Formula	Symmetry	Method	Energy of formation [eV/atom]
NbZrSb	I4/mmm, tetragonal	r2SCAN	-0.63